Relaxed structures from a DFT study of interstitial H near the interface of Si2N2O on Si(001)

They can include metastable forms and reference structures, such as a clean host or a free molecule. Learned potentials proposed many of the starting structures, and made any amorphous part.

A periodic cell (H9N50O25Si161, charge -1), relaxed in r2SCAN:
245
Lattice="11.5491 0 0 0 11.5491 0 -0.0578 0.2343 28.0609" pbc="T T T"
O 7.353 7.473 0.104
N 11.323 0.239 0.167
N 3.498 3.336 0.358
Si 9.489 3.91 0.723
Si 6.532 11.487 0.677
Si 1.378 0.334 0.895
Si 5.098 3.7 0.926
Si 5.889 7.629 0.87
Si 1.361 7.766 0.911
Si 9.696 0.101 0.984
Si 10.476 7.801 0.986
Si 2.071 4.022 1.144
Si 1.894 9.809 2.035
Si 5.811 1.812 2.11
Si 9.617 5.868 2.081
Si 5.958 9.645 2.098
Si 5.581 5.71 2.191
Si 9.752 9.672 2.234
Si 9.52 2.063 2.253
Si 1.667 2.086 2.416
Si 1.917 5.98 2.37
Si 3.891 9.758 3.376
Si 3.803 1.919 3.491
Si 7.641 5.814 3.452
Si 7.621 1.992 3.597
Si 11.467 5.775 3.602
Si 7.791 9.618 3.559
Si 0.08 9.75 3.603
Si 11.354 2.046 3.745
Si 3.821 5.93 3.696
Si 3.83 0.042 4.885
Si 3.83 3.883 4.876
Si 7.658 3.939 4.907
Si 7.681 7.713 4.908
Si 11.522 7.774 4.909
Si 3.866 7.902 4.915
Si 7.7 11.574 4.903
Si 11.502 0.072 5.005
Si 11.467 3.949 5.057
Si 5.766 0.062 6.248
Si 1.916 0.068 6.284
Si 1.921 3.897 6.278
Si 5.731 3.939 6.267
Si 9.531 3.938 6.348
Si 9.599 7.75 6.3
Si 1.912 7.795 6.258
Si 5.773 7.802 6.294
Si 9.574 11.599 6.337
Si 1.898 1.984 7.646
Si 5.753 2.001 7.611
Si 1.908 5.848 7.601
Si 5.723 5.849 7.645
Si 9.57 1.995 7.679
Si 9.575 5.845 7.703
Si 1.896 9.701 7.655
Si 5.761 9.725 7.656
Si 9.573 9.678 7.687
Si 3.826 1.969 8.959
Si 7.643 2.011 9.022
Si 11.522 2.012 9.006
Si 0.001 5.792 8.992
Si 7.635 5.83 9.036
Si 3.791 5.881 8.975
Si 3.831 9.72 9.022
Si 11.528 9.692 9.023
Si 7.652 9.722 9.057
H 5.493 3.957 9.249
Si 4.12 3.914 10.211
Si 0.007 7.72 10.324
Si 3.811 7.77 10.334
Si -0.017 0.098 10.366
Si 3.823 0.12 10.371
Si 7.66 0.121 10.409
Si 0.054 3.9 10.425
Si 7.668 3.902 10.425
Si 7.646 7.763 10.36
Si 9.615 7.726 11.64
Si 9.614 0.107 11.731
Si 1.909 0.17 11.736
Si 2.04 3.894 11.733
Si 9.642 3.89 11.746
Si 5.717 7.717 11.708
Si 1.915 7.754 11.708
Si 5.724 0.132 11.776
Si 5.785 3.871 11.854
Si 9.627 9.654 12.949
Si 1.9 9.743 12.958
Si 5.694 9.673 12.983
Si 1.931 5.833 13.088
Si 5.755 5.817 13.139
Si 9.59 5.849 13.056
Si 1.898 2.036 13.238
Si 9.671 1.988 13.177
Si 5.729 2.001 13.289
Si 7.668 9.54 14.204
Si 3.771 9.697 14.339
Si -0.001 9.824 14.287
Si 11.514 5.989 14.378
Si 7.752 1.93 14.536
Si 3.845 5.802 14.508
Si 7.694 5.78 14.474
Si -0.014 2.038 14.683
Si 3.781 1.982 14.71
Si 7.671 11.362 15.599
Si 3.777 7.802 15.721
Si 7.61 7.751 15.738
Si -0.018 7.989 15.665
Si 0.008 4.189 15.842
Si 7.83 3.887 15.906
Si 3.796 11.443 15.911
Si 11.44 11.497 15.942
Si 3.809 4.003 16.085
Si 9.566 8.224 16.912
Si 5.849 10.692 16.892
Si 1.855 7.868 17.08
Si 5.653 8.176 17.059
Si 5.899 3.673 17.222
Si 9.375 11.115 17.172
Si 9.748 4.417 17.321
Si 1.801 4.643 17.323
Si 1.826 11.105 17.254
O 9.291 1.009 18.005
N 1.691 6.303 18.032
N 1.905 9.447 17.985
N 9.111 9.589 18.069
N 6.087 2.195 18.265
H 10.088 3.354 18.293
O 5.322 7.272 18.438
O 1.493 3.51 18.498
Si 9.771 6.579 18.462
N 1.932 0.662 18.605
N 6.309 4.696 18.627
Si 6.158 0.495 18.72
N 8.263 7.149 19.101
Si 1.728 2.207 19.417
Si 5.505 5.98 19.424
Si 8.851 1.46 19.485
Si 6.642 3.266 19.505
Si 8.303 8.845 19.482
N 11.022 7.046 19.649
N 4.86 11.214 19.607
Si 3.317 0.344 19.708
Si 1.116 6.555 19.68
Si 1.656 9.456 19.685
N 7.5 0.479 19.876
H 7.926 6.668 19.93
O 6.819 9.384 19.941
N 3.373 2.052 19.967
N 8.242 3.018 19.971
N 4.109 5.14 20.002
O 0.079 9.658 20.039
N 2.107 7.911 20.343
O 10.123 1.169 20.449
N 2.521 10.63 20.607
Si 4.118 3.414 20.663
Si 10.848 8.4 20.724
Si 5.512 10.012 20.748
O 5.711 3.122 20.847
N 1.337 5.314 20.786
O 6.269 6.474 20.837
N 0.808 2.488 20.94
N 9.228 8.783 20.952
Si 2.997 5.474 21.245
N 4.727 8.592 21.437
Si 7.493 0.337 21.591
Si 10.846 2.069 21.593
Si 8.431 3.266 21.685
O 10.043 3.497 21.791
Si 1.339 3.902 21.785
Si 3.074 8.13 21.809
N 3.057 3.878 21.878
N 6.027 11.135 21.991
H 7.691 4.438 22.129
Si 5.907 7.453 22.11
O -0.021 8.195 22.191
Si 2.418 10.779 22.279
N 8.713 10.979 22.339
N 8.035 1.772 22.492
N 3.051 6.582 22.521
Si 8.683 9.294 22.486
O 3.608 11.73 22.724
N 7.165 8.48 22.753
O 1.07 11.423 22.844
N 2.589 9.26 22.99
Si 5.13 0.324 23.219
N 10.749 1.423 23.217
Si 9.133 0.717 23.411
N 5.165 2.036 23.384
H 6.044 2.535 23.418
N 0.803 4.261 23.437
N 5.377 6.388 23.468
H 6.778 8.824 23.634
Si 11.097 8.075 23.75
Si 0.809 1.085 23.892
O 7.941 6.061 23.863
N 10.527 6.499 23.937
N 9.732 9.127 23.92
N 2.196 2.124 23.961
Si 3.771 5.975 23.994
Si 3.87 2.607 24.302
N 3.491 4.315 24.444
Si 11.313 5.101 24.424
Si 6.522 5.968 24.614
Si 2.192 9.361 24.646
Si 1.885 3.677 24.672
Si 9.204 5.941 24.821
N 5.398 11.354 24.816
N 0.876 8.219 24.85
N 8.514 11.566 24.906
N 9.867 4.352 25.014
H 1.78 10.698 24.952
H 5.208 10.408 25.122
O 6.544 4.466 25.225
Si 9.202 10.036 25.285
N 3.205 6.787 25.411
O 0.561 0.715 25.454
O 3.454 9.298 25.739
O 6.431 7.111 25.777
N 0.664 5.535 25.875
Si 1.508 6.984 25.879
N 4.12 2.075 25.97
Si 5.409 0.971 26.072
N 6.853 1.953 26.14
O 8.074 9.19 26.112
O 8.911 6.682 26.239
N 9.785 1.741 26.318
N 1.625 3.242 26.338
O 10.409 10.493 26.285
Si 8.248 0.981 26.369
Si 9.753 3.435 26.446
Si 10.971 0.483 26.546
Si 6.867 3.62 26.6
Si 7.697 7.703 26.608
Si 3.548 7.945 26.654
Si 2.936 2.436 27.149
Si 0.79 4.421 27.262
N 8.361 3.883 27.363
N 1.988 7.672 27.394
O 5.439 11.654 27.459
O 5.773 4.235 27.577
H 10.024 8.169 27.631
N 10.78 3.984 27.694
O 4.717 8.025 27.73
O 2.402 1.014 27.788
N 8.133 0.291 28.002

A periodic cell (H9N50O25Si161, charge -1), relaxed in r2SCAN:
245
Lattice="11.5491 0 0 0 11.5491 0 -0.0578 0.2343 28.0609" pbc="T T T"
O 7.355 7.473 0.102
N 11.327 0.228 0.168
N 3.502 3.329 0.355
Si 9.492 3.907 0.72
Si 6.537 11.482 0.676
Si 1.384 0.329 0.894
Si 5.102 3.694 0.923
Si 5.891 7.627 0.867
Si 1.366 7.764 0.909
Si 9.7 0.094 0.986
Si 10.478 7.802 0.99
Si 2.076 4.017 1.141
Si 1.902 9.803 2.038
Si 5.817 1.806 2.108
Si 9.619 5.865 2.075
Si 5.963 9.64 2.1
Si 5.585 5.705 2.186
Si 9.757 9.668 2.25
Si 9.526 2.058 2.251
Si 1.674 2.08 2.413
Si 1.926 5.975 2.362
Si 7.643 5.806 3.447
Si 3.9 9.752 3.382
Si 3.809 1.913 3.489
Si 7.626 1.983 3.595
Si 11.474 5.767 3.584
Si 7.787 9.611 3.572
Si 0.095 9.741 3.612
Si 11.361 2.036 3.742
Si 3.828 5.922 3.692
Si 3.836 3.876 4.875
Si 7.67 3.931 4.902
Si 7.682 7.695 4.914
Si 11.537 7.752 4.904
Si 3.87 7.889 4.918
Si 3.831 11.589 4.889
Si 7.699 11.574 4.915
Si 11.513 0.066 5.009
Si 11.476 3.948 5.04
Si 1.924 0.068 6.295
Si 5.759 0.056 6.264
Si 1.923 3.892 6.267
Si 5.744 3.923 6.261
Si 9.548 3.932 6.334
Si 9.613 7.736 6.287
Si 1.92 7.775 6.265
Si 5.77 7.792 6.306
Si 9.583 11.59 6.335
Si 1.925 1.998 7.647
Si 5.764 1.997 7.629
Si 1.944 5.822 7.614
Si 5.738 5.831 7.649
Si 1.895 9.686 7.646
Si 9.58 1.995 7.662
Si 9.588 5.835 7.691
Si 5.764 9.713 7.67
Si 9.585 9.659 7.671
Si -0.018 1.998 8.99
Si 3.839 2.009 8.999
Si 7.668 1.993 9.022
Si 0.014 5.797 8.985
Si 3.823 5.805 9.027
Si 7.657 5.823 9.04
Si -0.018 9.688 9.02
Si 3.817 9.685 9.014
Si 7.677 9.688 9.044
Si 3.796 0.091 10.333
Si 0.007 7.72 10.326
Si 3.838 7.742 10.343
Si -0.014 0.096 10.365
Si -0.001 3.893 10.4
Si 3.818 3.889 10.422
Si 7.666 3.891 10.418
Si 7.636 7.752 10.369
Si 7.707 11.628 10.371
H 5.772 1.838 10.769
Si 5.734 0.383 11.613
Si 9.612 7.731 11.639
Si 9.623 0.097 11.722
Si 1.911 0.153 11.72
Si 1.923 7.759 11.697
Si 5.722 7.767 11.74
Si 5.738 3.835 11.788
Si 1.897 3.9 11.817
Si 9.614 3.897 11.762
Si 5.696 9.807 12.892
Si 1.912 9.742 12.962
Si 9.619 9.657 12.954
Si 5.744 5.812 13.089
Si 1.925 5.872 13.12
Si 9.574 5.862 13.061
Si 9.645 1.981 13.176
Si 1.9 1.995 13.264
Si 5.711 2.042 13.342
Si 7.631 9.561 14.169
Si 3.809 9.716 14.31
Si 0 9.822 14.279
Si 11.493 5.993 14.391
Si 3.862 5.813 14.507
Si 7.667 5.786 14.462
Si 7.739 1.95 14.562
Si 11.515 2.039 14.682
Si 3.78 2 14.752
Si 7.667 11.364 15.59
Si 3.777 7.825 15.705
Si 7.596 7.77 15.71
Si -0.023 7.998 15.669
Si 0.007 4.189 15.849
Si 7.835 3.908 15.911
Si 3.792 11.441 15.909
Si 11.439 11.495 15.937
Si 3.803 4.024 16.097
Si 9.549 8.223 16.9
Si 5.848 10.697 16.887
Si 1.858 7.875 17.075
Si 5.65 8.184 17.05
Si 5.902 3.679 17.219
Si 9.368 11.117 17.163
Si 9.748 4.43 17.326
Si 1.804 4.656 17.326
Si 1.828 11.109 17.251
O 9.293 1.009 18.003
N 1.69 6.314 18.033
N 1.901 9.452 17.984
N 9.105 9.59 18.059
N 6.088 2.2 18.264
H 10.079 3.361 18.294
O 5.322 7.276 18.43
O 1.494 3.518 18.497
Si 9.772 6.588 18.459
N 1.932 0.666 18.602
N 6.311 4.7 18.628
Si 6.158 0.499 18.716
N 8.263 7.153 19.1
Si 1.729 2.212 19.413
Si 5.505 5.986 19.418
Si 8.852 1.463 19.482
Si 6.643 3.27 19.503
Si 8.301 8.849 19.476
N 11.022 7.056 19.646
N 4.86 11.22 19.605
Si 3.318 0.35 19.704
Si 1.115 6.564 19.679
Si 1.655 9.462 19.683
N 7.501 0.481 19.874
H 7.928 6.672 19.929
O 6.818 9.387 19.938
N 3.373 2.058 19.964
N 8.242 3.019 19.97
N 4.109 5.145 19.998
O 0.08 9.668 20.042
N 2.107 7.918 20.343
O 10.123 1.173 20.448
N 2.522 10.636 20.605
Si 4.118 3.42 20.658
Si 10.847 8.408 20.722
Si 5.512 10.016 20.744
O 5.71 3.127 20.846
N 1.336 5.321 20.785
O 6.268 6.479 20.833
N 0.808 2.493 20.938
N 9.228 8.791 20.947
Si 2.997 5.479 21.241
N 4.727 8.596 21.436
Si 7.494 0.339 21.588
Si 10.847 2.072 21.591
Si 8.431 3.268 21.683
O 10.044 3.5 21.792
Si 1.34 3.907 21.781
Si 3.075 8.134 21.807
N 3.057 3.883 21.874
N 6.028 11.137 21.989
H 7.691 4.441 22.128
Si 5.908 7.457 22.106
O -0.023 8.197 22.189
Si 2.419 10.782 22.277
N 8.714 10.981 22.339
N 8.036 1.774 22.491
N 3.053 6.585 22.519
Si 8.683 9.297 22.483
O 3.61 11.73 22.728
N 7.167 8.479 22.752
O 1.071 11.425 22.843
N 2.588 9.263 22.988
Si 5.133 0.324 23.218
N 10.75 1.426 23.216
Si 9.135 0.72 23.409
N 5.169 2.035 23.384
H 6.046 2.536 23.409
N 0.805 4.263 23.436
N 5.38 6.389 23.466
H 6.783 8.818 23.636
Si 11.097 8.076 23.747
Si 0.81 1.087 23.89
O 7.944 6.06 23.864
N 10.53 6.499 23.937
N 9.732 9.127 23.917
N 2.198 2.124 23.959
Si 3.773 5.975 23.99
Si 3.873 2.606 24.299
N 3.494 4.315 24.442
Si 11.315 5.101 24.423
Si 6.524 5.966 24.612
Si 2.193 9.362 24.643
Si 1.888 3.678 24.668
Si 9.207 5.941 24.822
N 0.877 8.218 24.848
N 5.404 11.352 24.815
N 8.517 11.567 24.906
N 9.87 4.351 25.014
H 1.778 10.697 24.954
H 5.214 10.406 25.119
O 6.546 4.465 25.224
Si 9.204 10.036 25.282
N 3.208 6.786 25.409
O 0.563 0.717 25.453
O 3.456 9.299 25.737
O 6.434 7.11 25.777
N 0.667 5.534 25.875
Si 1.51 6.984 25.876
N 4.124 2.072 25.968
Si 5.413 0.969 26.071
N 6.857 1.951 26.143
O 8.075 9.19 26.11
O 8.915 6.683 26.24
N 9.789 1.738 26.323
N 1.629 3.241 26.335
O 10.412 10.491 26.283
Si 8.253 0.979 26.37
Si 9.758 3.433 26.444
Si 10.975 0.479 26.546
Si 6.871 3.619 26.598
Si 7.7 7.703 26.606
Si 3.55 7.945 26.65
Si 2.939 2.431 27.144
Si 0.794 4.419 27.26
N 8.365 3.881 27.362
N 1.99 7.673 27.391
O 5.444 11.651 27.459
O 5.778 4.232 27.577
H 10.023 8.181 27.637
N 10.784 3.982 27.693
O 4.718 8.025 27.729
O 2.404 1.01 27.783
N 8.138 0.284 28.003

A periodic cell (H9N50O25Si161, charge -1), relaxed in r2SCAN:
245
Lattice="11.5491 0 0 0 11.5491 0 -0.0578 0.2343 28.0609" pbc="T T T"
O 7.354 7.474 0.102
N 11.325 0.226 0.162
N 3.499 3.334 0.36
Si 9.492 3.908 0.726
Si 6.535 11.477 0.679
Si 1.38 0.324 0.892
Si 5.101 3.697 0.928
Si 5.889 7.627 0.871
Si 1.361 7.767 0.911
Si 9.7 0.089 0.985
Si 10.476 7.806 0.991
Si 2.072 4.019 1.148
Si 1.903 9.805 2.037
Si 5.814 1.804 2.106
Si 9.617 5.871 2.081
Si 5.962 9.638 2.107
Si 9.527 2.052 2.247
Si 5.582 5.707 2.191
Si 9.75 9.668 2.253
Si 1.666 2.075 2.41
Si 1.921 5.981 2.366
Si 3.895 9.735 3.387
Si 3.801 1.901 3.481
Si 7.643 5.821 3.451
Si 7.629 1.974 3.589
Si 11.471 5.776 3.599
Si 7.785 9.596 3.582
Si 0.093 9.748 3.607
Si 11.358 2.042 3.744
Si 3.821 5.936 3.693
Si 3.826 3.875 4.843
Si 7.675 3.93 4.876
Si 7.64 7.695 4.944
Si 11.533 7.771 4.912
Si 3.907 7.887 4.945
Si 3.836 11.578 4.885
Si 7.691 11.564 4.911
Si 11.511 0.071 5.009
Si 11.473 3.948 5.053
Si 5.739 3.885 6.195
Si 1.928 0.068 6.291
Si 1.932 3.895 6.269
Si 9.535 3.94 6.339
Si 1.93 7.787 6.258
Si 9.598 7.753 6.283
Si 5.758 11.575 6.269
Si 9.577 11.594 6.331
Si 5.757 7.652 6.388
Si 5.762 1.993 7.594
Si 1.929 5.839 7.605
Si 5.763 9.662 7.633
Si 1.925 1.994 7.65
Si 9.58 1.993 7.665
Si 9.603 5.856 7.686
Si 1.902 9.695 7.652
Si 9.573 9.674 7.682
Si 5.74 5.532 7.852
H 5.759 4.164 8.813
Si -0.019 2.004 8.993
Si 3.854 2.036 8.985
Si 7.653 2.017 9.004
Si 0.015 5.797 8.98
Si 3.763 5.839 9.046
Si -0.019 9.69 9.016
Si 3.841 9.722 9.009
Si 7.647 9.729 9.043
Si 7.714 5.861 9.061
Si 0.008 7.722 10.322
Si 3.814 7.777 10.336
Si -0.018 0.095 10.36
Si 3.836 0.136 10.352
Si 7.664 0.127 10.394
Si -0.005 3.898 10.404
Si 3.81 3.912 10.414
Si 7.664 3.911 10.402
Si 7.663 7.791 10.366
Si 9.623 7.735 11.647
Si 9.613 0.107 11.724
Si 1.915 0.167 11.719
Si 5.723 7.728 11.701
Si 1.915 7.767 11.704
Si 5.729 0.135 11.762
Si 1.895 3.89 11.82
Si 5.734 3.889 11.777
Si 9.608 3.882 11.765
Si 5.697 9.681 12.978
Si 9.633 9.661 12.954
Si 1.903 9.75 12.959
Si 5.749 5.815 13.111
Si 1.92 5.87 13.114
Si 9.581 5.854 13.056
Si 5.723 2.021 13.247
Si 9.665 1.98 13.182
Si 1.884 1.996 13.266
Si 7.669 9.547 14.201
Si 3.777 9.704 14.336
Si 0.003 9.836 14.289
Si 11.494 5.995 14.391
Si 7.736 1.94 14.523
Si 3.853 5.806 14.505
Si 7.68 5.779 14.465
Si -0.031 2.035 14.7
Si 3.792 1.989 14.703
Si 7.661 11.371 15.593
Si 3.779 7.808 15.717
Si 7.601 7.752 15.729
Si -0.019 8.001 15.669
Si 0.004 4.192 15.85
Si 7.823 3.89 15.9
Si 3.799 11.448 15.909
Si 11.439 11.498 15.953
Si 3.809 4.007 16.083
Si 9.558 8.225 16.907
Si 5.848 10.697 16.894
Si 1.857 7.872 17.079
Si 5.652 8.181 17.058
Si 5.899 3.677 17.223
Si 9.366 11.123 17.168
Si 9.74 4.421 17.321
Si 1.802 4.647 17.324
Si 1.829 11.111 17.257
O 9.285 1.015 18.003
N 1.692 6.308 18.031
N 1.91 9.451 17.983
N 9.102 9.593 18.058
N 6.086 2.2 18.265
H 10.079 3.358 18.292
O 5.321 7.276 18.435
O 1.496 3.514 18.496
Si 9.769 6.584 18.461
N 1.934 0.666 18.606
N 6.309 4.7 18.626
Si 6.157 0.5 18.722
N 8.261 7.155 19.097
Si 1.73 2.211 19.419
Si 5.503 5.984 19.422
Si 8.85 1.465 19.485
Si 6.642 3.271 19.505
Si 8.301 8.851 19.478
N 11.021 7.05 19.644
N 4.86 11.218 19.608
Si 3.318 0.348 19.711
Si 1.116 6.559 19.68
Si 1.658 9.459 19.684
N 7.5 0.483 19.876
H 7.921 6.675 19.925
O 6.818 9.389 19.937
N 3.374 2.057 19.968
N 8.242 3.023 19.971
N 4.108 5.144 19.999
O 0.08 9.66 20.032
N 2.107 7.915 20.341
O 10.124 1.174 20.445
N 2.521 10.633 20.606
Si 4.119 3.419 20.664
Si 10.847 8.404 20.721
Si 5.512 10.015 20.75
O 5.711 3.128 20.846
N 1.336 5.318 20.785
O 6.27 6.478 20.834
N 0.808 2.492 20.939
N 9.229 8.791 20.945
Si 2.997 5.478 21.244
N 4.727 8.594 21.436
Si 7.494 0.34 21.592
Si 10.846 2.072 21.592
Si 8.431 3.27 21.686
O 10.044 3.5 21.789
Si 1.339 3.905 21.787
Si 3.075 8.133 21.81
N 3.056 3.883 21.877
N 6.028 11.138 21.991
H 7.692 4.442 22.13
Si 5.908 7.454 22.11
O -0.022 8.196 22.188
Si 2.418 10.781 22.279
N 8.715 10.982 22.337
N 8.036 1.775 22.491
N 3.052 6.585 22.52
Si 8.684 9.298 22.483
N 7.167 8.48 22.75
O 3.61 11.733 22.719
O 1.071 11.427 22.841
N 2.589 9.263 22.989
Si 5.13 0.327 23.22
N 10.75 1.426 23.215
Si 9.134 0.719 23.412
N 5.165 2.039 23.383
H 6.045 2.535 23.426
N 0.803 4.262 23.437
N 5.379 6.388 23.467
H 6.789 8.812 23.638
Si 11.097 8.075 23.748
Si 0.81 1.088 23.891
O 7.942 6.06 23.863
N 10.528 6.498 23.936
N 9.732 9.127 23.915
N 2.197 2.126 23.96
Si 3.772 5.976 23.995
Si 3.872 2.607 24.306
N 3.492 4.316 24.443
Si 11.314 5.102 24.426
Si 6.523 5.965 24.614
Si 2.192 9.362 24.646
Si 1.886 3.68 24.674
Si 9.205 5.941 24.822
N 0.876 8.217 24.846
N 5.397 11.355 24.816
H 1.777 10.698 24.95
N 8.513 11.567 24.904
N 9.868 4.352 25.014
H 5.209 10.409 25.12
O 6.545 4.464 25.225
Si 9.201 10.036 25.281
N 3.207 6.789 25.41
O 0.562 0.717 25.452
O 3.454 9.3 25.738
O 6.433 7.11 25.776
N 0.668 5.533 25.873
Si 1.51 6.984 25.879
N 4.122 2.075 25.972
Si 5.41 0.969 26.076
N 6.854 1.951 26.142
O 8.072 9.189 26.105
O 8.914 6.684 26.239
N 9.786 1.739 26.317
N 1.628 3.241 26.338
O 10.412 10.491 26.275
Si 8.25 0.979 26.372
Si 9.755 3.433 26.447
Si 10.972 0.479 26.544
Si 6.868 3.619 26.602
Si 7.698 7.704 26.608
Si 3.549 7.948 26.655
Si 2.937 2.434 27.151
Si 0.793 4.42 27.265
N 8.363 3.882 27.364
N 1.987 7.674 27.392
O 5.443 11.647 27.459
O 5.773 4.233 27.577
H 10.018 8.183 27.639
N 10.781 3.984 27.693
O 4.719 8.027 27.728
O 2.403 1.01 27.784
N 8.137 0.282 28.001

A periodic cell (H9N50O25Si161, net moment 1 μB), relaxed in r2SCAN:
245
Lattice="11.5491 0 0 0 11.5491 0 -0.0578 0.2343 28.0609" pbc="T T T"
O 7.357 7.472 0.104
N 11.323 0.236 0.167
N 3.498 3.334 0.358
Si 9.49 3.911 0.716
Si 6.536 11.484 0.67
Si 1.378 0.334 0.891
Si 5.099 3.699 0.92
Si 5.892 7.628 0.865
Si 1.363 7.766 0.907
Si 9.697 0.1 0.981
Si 10.477 7.803 0.986
Si 2.071 4.022 1.139
Si 1.894 9.808 2.034
Si 5.812 1.81 2.103
Si 9.618 5.868 2.076
Si 5.961 9.643 2.093
Si 9.52 2.063 2.247
Si 5.582 5.709 2.185
Si 9.754 9.673 2.238
Si 1.667 2.086 2.411
Si 1.918 5.979 2.365
Si 7.641 5.812 3.445
Si 3.894 9.757 3.369
Si 3.804 1.917 3.482
Si 7.62 1.99 3.59
Si 11.467 5.774 3.595
Si 7.789 9.617 3.558
Si 0.084 9.747 3.607
Si 11.353 2.042 3.738
Si 3.822 5.928 3.688
Si 3.828 0.042 4.877
Si 3.829 3.881 4.867
Si 7.66 3.937 4.9
Si 7.683 7.707 4.903
Si 11.523 7.767 4.909
Si 3.864 7.9 4.907
Si 7.7 11.577 4.901
Si 11.503 0.073 5.004
Si 11.466 3.946 5.047
Si 5.761 0.057 6.243
Si 1.92 0.065 6.281
Si 1.921 3.893 6.264
Si 5.731 3.938 6.256
Si 9.532 3.935 6.338
Si 9.598 7.747 6.297
Si 1.916 7.793 6.256
Si 5.771 7.81 6.284
Si 9.573 11.596 6.334
Si 1.901 1.987 7.637
Si 5.751 1.996 7.601
Si 1.911 5.837 7.592
Si 5.723 5.859 7.627
Si 9.567 1.995 7.669
Si 9.571 5.838 7.694
Si 1.895 9.699 7.651
Si 5.763 9.725 7.656
Si 9.573 9.675 7.683
Si 3.826 1.979 8.965
Si 7.642 2.006 9.02
Si 11.521 1.997 8.993
Si 0 5.802 8.979
Si 7.633 5.83 9.034
Si 3.794 5.868 8.978
Si 3.83 9.717 9.013
Si 11.527 9.69 9.018
Si 7.655 9.72 9.054
H 5.331 4.009 9.46
Si 3.94 3.907 10.327
Si 0.004 7.722 10.321
Si 3.82 7.767 10.336
Si -0.018 0.092 10.363
Si 3.833 0.117 10.37
Si 7.66 0.117 10.409
Si 0.023 3.898 10.391
Si 7.675 3.898 10.432
Si 7.645 7.763 10.359
Si 9.615 7.727 11.636
Si 9.615 0.104 11.729
Si 1.911 0.162 11.725
Si 5.722 7.722 11.708
Si 1.915 7.762 11.697
Si 5.729 0.126 11.776
Si 1.923 3.899 11.811
Si 9.641 3.89 11.763
Si 5.774 3.87 11.852
Si 9.628 9.653 12.948
Si 1.905 9.743 12.959
Si 5.696 9.673 12.988
Si 5.755 5.824 13.135
Si 1.937 5.87 13.111
Si 9.587 5.856 13.057
Si 9.669 1.98 13.179
Si 1.904 1.999 13.259
Si 5.729 1.991 13.287
Si 7.671 9.539 14.206
Si 3.775 9.697 14.341
Si 0.001 9.825 14.284
Si 11.504 5.988 14.387
Si 7.752 1.932 14.54
Si 3.856 5.803 14.519
Si 7.694 5.776 14.477
Si -0.021 2.041 14.691
Si 3.792 1.981 14.722
Si 7.67 11.361 15.599
Si 7.609 7.749 15.738
Si 3.782 7.806 15.726
Si -0.013 7.995 15.667
Si 0.009 4.19 15.849
Si 7.831 3.886 15.91
Si 3.8 11.438 15.916
Si 11.445 11.495 15.943
Si 3.812 4.003 16.093
Si 9.566 8.221 16.913
Si 5.853 10.691 16.898
Si 1.859 7.868 17.085
Si 5.657 8.177 17.065
Si 5.903 3.672 17.229
Si 9.375 11.117 17.173
Si 9.747 4.418 17.326
Si 1.803 4.646 17.331
Si 1.83 11.106 17.26
O 9.294 1.01 18.002
N 1.692 6.306 18.032
N 1.907 9.447 17.983
N 9.112 9.589 18.059
N 6.091 2.196 18.264
H 10.093 3.348 18.287
O 5.324 7.27 18.435
O 1.494 3.508 18.494
Si 9.776 6.58 18.468
N 1.934 0.663 18.604
N 6.314 4.697 18.627
Si 6.162 0.498 18.726
N 8.264 7.152 19.094
Si 1.731 2.207 19.421
Si 5.507 5.979 19.427
Si 8.856 1.461 19.486
Si 6.648 3.267 19.507
Si 8.305 8.847 19.482
N 11.024 7.046 19.649
N 4.862 11.214 19.604
Si 3.321 0.345 19.71
Si 1.119 6.557 19.686
Si 1.657 9.457 19.686
N 7.505 0.48 19.875
H 7.92 6.672 19.92
O 6.82 9.386 19.931
N 3.377 2.054 19.963
N 8.248 3.02 19.968
N 4.112 5.139 19.999
O 0.079 9.658 20.03
N 2.109 7.913 20.342
O 10.13 1.169 20.445
N 2.522 10.632 20.605
Si 4.122 3.413 20.664
Si 10.85 8.403 20.725
Si 5.516 10.011 20.748
O 5.715 3.122 20.846
N 1.341 5.313 20.785
O 6.276 6.475 20.834
N 0.813 2.488 20.939
N 9.23 8.786 20.949
Si 3.001 5.473 21.246
N 4.73 8.59 21.433
Si 7.497 0.338 21.591
Si 10.85 2.068 21.593
Si 8.438 3.269 21.685
O 10.05 3.497 21.788
Si 1.343 3.901 21.787
Si 3.078 8.131 21.81
N 3.06 3.877 21.878
N 6.03 11.136 21.988
H 7.697 4.442 22.127
Si 5.911 7.453 22.11
O -0.018 8.2 22.19
Si 2.422 10.78 22.279
N 8.718 10.979 22.337
N 8.04 1.773 22.489
N 3.053 6.582 22.52
Si 8.685 9.296 22.486
N 7.166 8.483 22.75
O 3.612 11.736 22.713
O 1.073 11.423 22.843
N 2.596 9.262 22.989
Si 5.132 0.326 23.216
N 10.753 1.424 23.216
Si 9.138 0.718 23.41
N 5.17 2.037 23.384
H 6.049 2.535 23.422
N 0.806 4.26 23.436
N 5.38 6.388 23.467
H 6.776 8.832 23.627
Si 11.1 8.077 23.749
Si 0.813 1.084 23.891
O 7.944 6.063 23.863
N 10.531 6.5 23.934
N 9.734 9.127 23.919
N 2.2 2.123 23.96
Si 3.774 5.975 23.994
Si 3.874 2.608 24.301
N 3.494 4.315 24.443
Si 11.315 5.102 24.422
Si 6.525 5.967 24.613
Si 2.197 9.364 24.645
Si 1.888 3.677 24.67
Si 9.208 5.944 24.82
N 0.88 8.222 24.849
N 5.398 11.353 24.813
N 8.516 11.566 24.904
N 9.869 4.353 25.012
H 1.787 10.702 24.95
H 5.21 10.407 25.117
O 6.546 4.465 25.222
Si 9.203 10.036 25.284
N 3.208 6.787 25.411
O 0.564 0.715 25.454
O 3.457 9.299 25.74
O 6.433 7.108 25.779
N 0.666 5.536 25.873
Si 1.51 6.986 25.876
N 4.123 2.075 25.97
Si 5.41 0.969 26.069
N 6.855 1.952 26.141
O 8.074 9.191 26.112
O 8.916 6.685 26.239
N 9.787 1.74 26.32
N 1.627 3.241 26.336
O 10.41 10.492 26.286
Si 8.251 0.981 26.366
Si 9.756 3.435 26.442
Si 10.973 0.481 26.543
Si 6.869 3.62 26.596
Si 7.699 7.703 26.605
Si 3.551 7.946 26.652
Si 2.938 2.434 27.145
Si 0.791 4.422 27.257
N 8.363 3.883 27.361
N 1.989 7.672 27.393
O 5.441 11.651 27.458
O 5.776 4.236 27.576
H 10.022 8.177 27.633
N 10.782 3.984 27.693
O 4.717 8.024 27.732
O 2.404 1.014 27.788
N 8.136 0.288 28.001
